Computed values

amorphous In-Ga-Zn oxide (In:Ga:Zn = 2:1:3), O atom (neighbours Zn at 1.92 Å (which has 4 O), Zn at 1.95 Å (4 O), In at 2.23 Å (6 O), Zn at 2.37 Å (5 O)), defect-free, quenched sample 7, 1 eV broadening, energy scale calibrated to ZnO's measured peak by r2SCAN with a full core hole (remark: such values missed their lab check; a learned potential made the glass) → oxygen K-edge photoabsorption onset (defined by σ reaching 0.25 Mb) 531.61 eV, centroid energy of the O K-edge absorption spectrum between 528 and 548 eV 538.02 eV, X-ray absorption peak energy E$_p$ (O K edge, 1st of 2 peaks) 533.8 eV, O K-edge absorption peak energy (2nd of 2 peaks) 537.4 eV
bare tetragonal SrTiO3(001), SrO-ended, ordered monolayer of the amine C6H7N (R-NH2 → RNH2*, R = phenyl), 2.2 molecules per nm², 2 per cell by rev-vdW-DF2 (remark: this kind of calculation missed its lab check; such changes were mostly too negative; protons moved, so the layer isn't quite the equation's product) → vacuum level shift ΔE$_{vac}$ on coating, excluding band bending 0.94 eV
Si(100)-(2×1), with one F on each dimer atom, one impact of a neutral 25 eV Xe atom, incident along the normal, aimed at a point 0.1 Å from the highest Si atom, on a line that passes 0.59 Å from F 1.5 Å above the top and 0.10 Å from Si at the top, slab at 0 K, at the moment of the greatest force on the projectile by RPBE on r2SCAN geometries (remark: not checked against measurements; one trajectory, not a mean) → potential energy V (zero for the slab at rest with the projectile far away) 4.68 eV
aqueous-phase Si–Sb bond cleavage of SiH$_2$(OH)–SbH$_2$ by the NH$_2$O⁻ anion (cluster model of Si doped with Sb), 3 further explicit waters, etchant at 1 mol/L, associative path by LC-ωPBE-D3(BJ)/SMD//B3LYP-D4 (remark: this method missed its lab check) → ΔG$_{RC}$ relative to isolated reactants (T = 25 °C) -19.7 kJ/mol, activation free energy from the separated reactants to the first transition state (Si–O bond formation) at 25 °C 17.7 kJ/mol, Gibbs free energy of the first intermediate (adduct) relative to the separated reactants at 25 °C -21.2 kJ/mol, ΔG‡(TS2) with respect to the separated reactants for Si–Sb bond scission at 25 °C -7.4 kJ/mol, ΔG of the second intermediate vs. separated reactants (bond broken, new group bound to the center, 25 °C) -37.6 kJ/mol, Gibbs free energy change at 25 °C from the isolated reactants to the third transition state (transfer of hydrogen) -10.4 kJ/mol
anion-substituted WZ GaN ([P] = 2.08% of anions), stress-free, Ga48PN47 cell by DFT (PBEsol) (remark: the same calculation in r2SCAN+rVV10 missed its lab check) → high-frequency dielectric constant perpendicular to the c axis 5.99, optical dielectric constant along the c-axis 6.19
trisilylamine adsorbed on fluorinated rutile TiO2(110), with 5.2 terminal F and 5.2 bridging F per nm², coverage 0.87 per nm², intact by RPBE-D3//r2SCAN+rVV10 (remark: not checked against measurements; the gap nearly closes, so it's sensitive to the cell and method; depends on the slab's thickness; the surface is metastable, as it has a lower form; at best metastable, as a reacted form is lower in r2SCAN+rVV10) → adsorbate binding energy E$_b$ (more negative = stronger binding) -0.43 eV
an SnS-type monolayer of GeS, at -4% biaxial strain, in a form that is relaxed from a start with the two planes slid opposite ways, and the metals close together between the chalcogens, on the polar form's lattice by DFT (PBEsol) (remark: not checked against measurements) → relative energy E$_{rel}$ with the polar configuration as reference 68.20 meV per 4-atom cell
gallium zinc oxide (amorphous, 1 Ga per 2 Zn), Ga atom (with a share of the trapped electrons; neighbours O at 1.86, 1.87 and 1.89 Å; nearest metal Ga at 2.62 Å; 1.69 Å from the defect) at an O vacancy (charge 0; the missing O was bonded to 3 Ga and 1 Zn; nearest metals Ga at 1.6 Å, Ga at 1.7 Å, Ga at 2.1 Å, Zn at 2.4 Å and Ga at 3.1 Å) by r2SCAN meta-GGA (remark: a learned potential made the glass) → gain ΔN$_s$ in sphere-integrated s-state occupation, referenced to the same atom in the defect-free system 0.06